First-principles data

* Sn2InAu (space group P4mm, no. 99): RPBE density of states within about 0.4 eV of the Fermi level 0.453 states/eV per atom
* GeSi2C2Sn (space group P3m1, no. 156), neutral vacant silicon site (next to 4 Ge), 36-site supercell: r2SCAN meta-GGA density of states within about 0.4 eV of the Fermi level 0.103 states/eV per atom
* purple plague (Al2Au) (space group Fm-3m, no. 225): DFT (PBEsol) density of states within about 0.4 eV of the Fermi level 0.294 states/eV per atom
* Sn4Cu3Au (space group Cmce, no. 64), tin-site indium (next to 1 Au and 5 Cu), dopant: In, 12.5%: DFT (PBEsol) density of states within about 0.4 eV of the Fermi level 0.301 states/eV per atom
* NbCo2 (space group R-3m), under +0.5% of biaxial strain in the (111) plane: RPBE density of states within about 0.4 eV of the Fermi level 1.521 states/eV per atom
* Ru3YB2 (space group P6/mmm, no. 191), boron-site phosphorus, dopant: P, 25%: LAK density of states within about 0.4 eV of the Fermi level 0.514 states/eV per atom
* AlNi (space group R-3m, no. 166): DFT (PBEsol) density of states within about 0.4 eV of the Fermi level 0.425 states/eV per atom, Drude plasma energy (mean over directions) 7.276 eV, Drude plasma energy (in the basal plane) 7.246 eV, Drude plasma energy (along c) 7.337 eV, resistivity times mean free path, ρλ (mean over directions) 7.220 10⁻¹⁶ Ω m², resistivity times mean free path, ρλ (in the basal plane) 7.278 10⁻¹⁶ Ω m²
* A15 GaNb3, gallium-site lead, sublattice concentration 1/8: rev-vdW-DF2 density of states within about 0.4 eV of the Fermi level 1.234 states/eV per atom
* B1 BiY: r2SCAN meta-GGA density of states within about 0.4 eV of the Fermi level 0.110 states/eV per atom, shear modulus (Hill average) 36.28 GPa, Young's modulus (Hill average) 90.24 GPa, elastic constant C11 139.0 GPa, elastic constant C12 18.51 GPa, elastic constant C44 25.50 GPa
* NiCoVSi3 (space group R3m, no. 160), neutral vacant vanadium site (4-fold site), 36-site supercell: DFT-LDA density of states within about 0.4 eV of the Fermi level 0.349 states/eV per atom
* Ca5Sr (space group C2/m, no. 12): DFT (PBE) density of states within about 0.4 eV of the Fermi level 1.211 states/eV per atom
* MoSiC2 (space group R3m), neutral Si vacancy, 28-atom cell: DFT (PBEsol) (remark: doubtful: the average over energy may be far from the value at the Fermi level itself, and can even change the other way) density of states within about 0.4 eV of the Fermi level 0.417 states/eV per atom
* NaLiHg (space group P-6m2): PBE+D3(BJ) density of states within about 0.4 eV of the Fermi level 0.456 states/eV per atom
* IrCo3 (space group Pm-3m, no. 221): DFT (PBE) density of states within about 0.4 eV of the Fermi level 1.316 states/eV per atom, spin polarisation near the Fermi level -39.70 %, largest spin moment on one atom 1.778 μB
* L12 Ni3Fe: rSCAN density of states within about 0.4 eV of the Fermi level 0.600 states/eV per atom, spin polarisation near the Fermi level -57.04 %, largest spin moment on one atom 3.139 μB; vs measured: ordered moment 2.97 μB (Cu3Au type (L1_2), for Fe, 298 K, neutron diffraction and magnetization)
* D022 Al3Ta, aluminum-site zinc (site 1 of 2), dopant: Zn, 2.08%: DFT (PBEsol) density of states within about 0.4 eV of the Fermi level 0.189 states/eV per atom
* Mo3WSe2Te6, neutral vacant molybdenum site (next to 2 Mo, 1 Se and 5 Te) in a sheet, 24-site supercell: r2SCAN meta-GGA density of states within about 0.4 eV of the Fermi level 0.344 states/eV per atom
* W3Nb3C5 (space group Cm, no. 8), carbon-site boron (site 1 of 3), dopant: B, 20%: revPBE density of states within about 0.4 eV of the Fermi level 0.400 states/eV per atom
* MoTe2 (space group Pa-3, no. 205): DFT (PBE) density of states within about 0.4 eV of the Fermi level 0.556 states/eV per atom, spin polarisation near the Fermi level -58.63 %, largest spin moment on one atom 1.667 μB
* W2NbTaS8 (space group Pmm2, no. 25): PBE+D3(BJ) (remark: doubtful) density of states within about 0.4 eV of the Fermi level 0.414 states/eV per atom
* ZrZn4Sb2As2 (space group P4/mmm, no. 123), zirconium-site bismuth, sublattice concentration 1/4: DFT (PBE) density of states within about 0.4 eV of the Fermi level 0.249 states/eV per atom
* Si2CGe (space group P-4m2, no. 115), neutral lithium interstitial, 32-site supercell: PBE+D3(BJ) density of states within about 0.4 eV of the Fermi level 0.179 states/eV per atom
* ZrHf2C2N (space group P2/m, no. 10): r2SCAN meta-GGA density of states within about 0.4 eV of the Fermi level 0.171 states/eV per atom
* beta-TiCl3 (space group P63/mcm), Mn substituting for Ti, 1 in 6: rev-vdW-DF2 density of states within about 0.4 eV of the Fermi level 0.349 states/eV per atom, spin polarisation near the Fermi level 10.40 %, net spin moment of the cell 4.997 μB, largest spin moment on one atom 4.265 μB